Ba2Cd(HPO4)2(H2PO4)2 in P21/c, (100) surface plane, HO (out of HO2) termination above H, a half-occupied layer of O, a half-occupied layer of O, P, O (out of HO2) and H, from the bulk band edges by HSE06 => electron affinity 2.06 eV
Ca4MnF10 in R-3m, (10-11) surface, ending in F over F, Ca, F, Ca, F, F and Mn, from the bulk band edges by HSE06 => electron affinity 1.82 eV
Mg5TeSe4 in I-4m2, (001) surface plane, a half-occupied layer of Te termination above Mg, from the bulk band edges by r2SCAN+rVV10 => electron affinity 4.72 eV
triclinic CuWO4 in P-1, (100) surface, ending in half a plane of Cu over 2 O, 2 O, W, W, 2 O, 2 O and 2 Cu, from the bulk band edges by r2SCAN => electron affinity 5.49 eV
magnesium cadmium telluride Mg3CdTe4 in P-43m, (100) surface plane, a half-occupied layer of Mg termination above 2 Te, from the bulk band edges by HSE06 => electron affinity 4.45 eV
magnesium zinc oxide MgZnO2 in Pna21, (010) surface plane, MgZnO2 termination above MgZnO2, pattern: 1 of 2 that end so, from the bulk band edges by r2SCAN => electron affinity 3.40 eV
Rh2O3(II), (010) surface plane, O termination above 2 O, from the bulk band edges by HSE06 => electron affinity 4.47 eV
SrAlSiH in P3m1, (10-10) surface, ending in Sr over Si, from the bulk band edges by HSE06 => electron affinity 1.30 eV